Formula & Symmetry & Case & Theory & Remark & Result \\
\hline
gaseous TaHCl2⁺ & - & doublet, cation of: dichlorohydridotantalum & ωB97X-D3(BJ) & - & harmonic wavenumber (mode 1 of 6 in ascending order) 97 cm-1; harmonic wavenumber (mode 2 of 6 in ascending order) 289 cm-1; harmonic wavenumber (mode 3 of 6 in ascending order) 456 cm-1; harmonic wavenumber (mode 4 of 6 in ascending order) 478 cm-1; harmonic wavenumber (mode 5 of 6 in ascending order) 620 cm-1; harmonic wavenumber (mode 6 of 6 in ascending order) 2016 cm-1 \\
α-cristobalite SiO$_{2}$(101) surface with 4.9 single silanol groups per nm² & - & band of the O-H stretch of weakly hydrogen-bonded OH bonded to Si (the lower in wavenumber of 2 such; one mode per cell) at the reacting site before the step O-MoCl4* + H2O → O-MoCl3(OH)* + HCl (earlier: MoCl5 binds at O-H and loses Cl as HCl), 1.6 nm² cell & PBEsol & such values missed their lab check in r2SCAN+rVV10 & harmonic wavenumber 3428 cm-1 \\
baddeleyite (zirconia) & - & N atom occupying an O lattice site, charge +4, at a 3-fold site of O, C1 symmetry, local vibrational mode: the 2nd highest of 2, an asymmetric O-N-O stretch & PBEsol at r2SCAN's lattice & its lab check passed, but had no case like this & harmonic wavenumber 941 cm-1 \\
adsorbate-free Si(001)-(2x1) & - & band of the wag of SiH2 bonded to two Ge (one mode per cell) at the reacting site after the step SiH2(g) → SiH2* (at neighbouring atoms of two dimers in one row (bare Ge and bare Ge)), 2.4 nm² cell & rev-vdW-DF2 & the product may have lower forms & harmonic wavenumber 602 cm-1 \\
AlN(10-10) with NH$_{2}$ and H coadsorbed one per site on all first-layer Al and N atoms respectively & - & band of the symmetric N-H stretch of hydrogen-bonded NH2 bonded to Al (one mode per cell) at the reacting site after the step N-H* + Hf(NMe2)4 → N-Hf(NMe2)3* + HNMe2, 0.9 nm² cell & PBEsol & the product may have lower forms & harmonic wavenumber 3292 cm-1 \\
4H-silicon carbide & - & pair made of a B atom occupying a Si lattice site and a C-on-Si antisite defect, 4H polytype, charge +1, C1 symmetry, local vibrational mode: the 3rd highest of 5 found about its light atoms, mostly of atoms other than the defect's C and B, in a phonon gap & r2SCAN & its lab check passed, but had no case like this; the structure may be metastable in r2SCAN; the structure changed as it relaxed; further local modes may be missing & harmonic wavenumber 683 cm-1; harmonic wavenumber (¹³C in place of ¹²C at a C 1.85 Å from the defect's C) 669 cm-1 \\
Ge(100)-(2×1) surface made up of H–Ge–Ge–OH dimers with all OH groups on one side of the row & - & band of the symmetric C-H stretch of CH3 bonded to Si (3 modes per cell) at the reacting site after the step O-H* + SiMe3(NMe2) → O-SiMe3* + HNMe2, 1.3 nm² cell & rev-vdW-DF2 & the product may have lower forms & harmonic wavenumber (intensity-weighted mean) 2931 cm-1 \\
hydroxylated monoclinic HfO2(-111), with 2.3 terminal OH and 2.3 bridging OH per nm² & - & band of the skeletal bend at C bonded to two C and N (mixed with the Hf-N stretch of NH bonded to C and Hf; skeletal bend at Hf bonded to N and six O; the 4th highest in wavenumber of 4 such; one mode per cell) at the reacting site after the step OH* + aniline → NHPh* + H2O, 1.3 nm² cell & r2SCAN+rVV10 & such values missed their lab check in r2SCAN+rVV10; the product may have lower forms; less sure, as it couples to atoms that were held & harmonic wavenumber 364 cm-1; harmonic wavenumber with D in place of H 350 cm-1 \\
monoclinic HZO & Pc & pair made of an Y atom occupying a Zr lattice site and a H interstitial defect, polar orthorhombic phase, Hf and Zr in alternate (001) planes, charge -2, C1 symmetry, local vibrational mode: the 3rd highest of 3 & RPBE at r2SCAN's lattice & - & harmonic wavenumber (96-site cell, one k-point) 1072 cm-1 \\
beta-gallium oxide & - & pair made of a H interstitial defect and interstitial O, charge +1, at a 3-fold site of O, C1 symmetry, local vibrational mode: the highest of 4, mainly a stretch of O-H & RPBE at r2SCAN's lattice & rough, as the stretch pulls hard on its neighbours & harmonic wavenumber (80-site cell, one k-point) 2630 cm-1 \\
clean AlAs(110) & - & band of the skeletal bend at C bonded to As and three C (mixed with the rock of CH3 bonded to C; the 3rd highest in wavenumber of 3 such; 2 modes per cell) at the reacting site after the step AsH2C(CH3)3(g) → AsHC(CH3)3* + H* (at two bonded surface atoms (bare Al and bare As)), 1.4 nm² cell & rev-vdW-DF2 & the product may have lower forms & harmonic wavenumber (intensity-weighted mean) 376 cm-1 \\
beta-Si3N4 & P63/m & interstitial N, charge +1, C1 symmetry, local vibrational mode: the 2nd highest of 2, mainly a stretch of Si-N, in a phonon gap & PBEsol at r2SCAN's lattice & its lab check passed, but had no case like this; the structure may be metastable in r2SCAN; may lie within the host's longitudinal optical band & harmonic wavenumber 800 cm-1 \\